DFT results

## α-cristobalite SiO2(101) with 2.4 OSiMe3 and 2.4 OH per nm², etch step (*O)Si(CH3)3 + HF(g) + MeOH(g) → (*O)SiF(CH3)2 + CH3OH(g) + CH4(g) (HF replacing CH3, with MeOH as the proton's relay), 1.63 nm² cell
transition-state theory on HSE06-D3(BJ)//r2SCAN+rVV10 results
remark: r2SCAN+rVV10 missed its lab check on barriers
log10 of the first-order rate constant in s⁻¹ for reaction of the adsorbed reactant at 25 °C: -26.2
log10 of the first-order rate constant in s⁻¹ for reaction of the adsorbed reactant at 250 °C: -9.8
log10 of the first-order rate constant in s⁻¹ for reaction of the adsorbed reactant at 600 °C: -1.1